Simulation summary

| Crystal | System | Functional | Remark | Result |
|---|---|---|---|---|
| clean Cu(111) | Cl atom (in Cl4Mo; bonded to Mo, and to Cu of the surface; one of 2 alike) of the adsorbed product of the step MoCl5 → MoCl4* + Cl*, adsorbate coverage of 1.14 per nm² | r²SCAN+rVV10 | the product may have lower forms | d(Cl–Mo) 2.43 Å; d(Cl–Cu_surf) 2.36 Å; height z (z = 0 at the top heavy atom of the adsorbate-free surface) 2.4 Å |
| clean W(110) | Cl atom (bonded to Mo) of intact adsorbed MoCl5, adsorbate coverage of 0.88 per nm² | r²SCAN+rVV10 | may be in another magnetic state; at best metastable, as a reacted form is lower | d(Cl–Mo) 2.39 Å; height z (z = 0 at the top heavy atom of the adsorbate-free surface) 4.6 Å |
| a-InGaZnO₄ functionalized with OH at 6.9 groups/nm² | Cl atom (bonded to Mo, and to Ga of the surface; accepting an H bond from O) of intact adsorbed MoO2Cl2, adsorbate coverage of 0.86 per nm² | r²SCAN+rVV10 | one small patch, and a learned potential made the glass; the surface is metastable, as it has a lower form; partly dissociated, with a bond stretched by over 18%; at best metastable, as a reacted form is lower; a bond of the surface opens | d(Cl–Mo) 2.81 Å; d(Cl–Ga_surf) 2.34 Å; acceptor···H separation in the H bond accepted from O–H 2.28 Å; height z (z = 0 at the top heavy atom of the adsorbate-free surface) -0.2 Å |
| bare MgO(100) | Cl atom (bonded to Mo) of intact adsorbed MoO2Cl2, coverage 0.71 per nm² | r²SCAN+rVV10 | a bond of the surface opens | d(Cl–Mo) 2.31 Å; height z (z = 0 at the top heavy atom of the adsorbate-free surface) 4.7 Å |
| 4H-SiC(0001) surface with each topmost Si atom capped by one H atom | Cl atom (in ClMoO2; bonded to Mo) of the adsorbed product of the step Si-H* + MoO2Cl2 → Si-MoO2Cl* + HCl, adsorbate coverage of 1.02 per nm² | r²SCAN+rVV10 | the product may have lower forms | d(Cl–Mo) 2.26 Å; height z (z = 0 at the top heavy atom of the adsorbate-free surface) 3.9 Å |
| hydroxylated α-cristobalite SiO₂(101) (single silanols, 4.9 OH/nm²) | Cl atom (in Cl3H3MoN2; bonded to Mo; accepting 2 H bonds from O) of the adsorbed product of the step O-MoCl4* + N2H4 → O-MoCl3(NHNH2)* + HCl (earlier: MoCl5 binds at O-H and loses Cl as HCl), adsorbate coverage of 0.61 per nm² | r²SCAN+rVV10 | the product may have lower forms | d(Cl–Mo) 2.43 Å; length of the shortest hydrogen bond accepted from O (H to acceptor) 2.28 Å; height z (z = 0 at the top heavy atom of the adsorbate-free surface) 1.9 Å |
| clean Ru(0001) | Cl atom (bonded to Mo, and to Ru of the surface; one of 2 alike) of intact adsorbed MoCl5, adsorbate coverage of 0.99 per nm² | r²SCAN+rVV10 | - | d(Cl–Mo) 2.40 Å; d(Cl–Ru_surf) 2.39 Å; height z (z = 0 at the top heavy atom of the adsorbate-free surface) 2.4 Å |
| hydroxylated rutile SnO2(110), with 4.7 terminal OH and 4.7 bridging OH per nm² | Cl atom (in ClMoO2; bonded to Mo) of the adsorbed product of the step O-H* + MoO2Cl2 → O-MoO2Cl* + HCl, adsorbate coverage of 0.78 per nm² | r²SCAN+rVV10 | the product may have lower forms | d(Cl–Mo) 2.29 Å; height z (z = 0 at the top heavy atom of the adsorbate-free surface) 2.7 Å |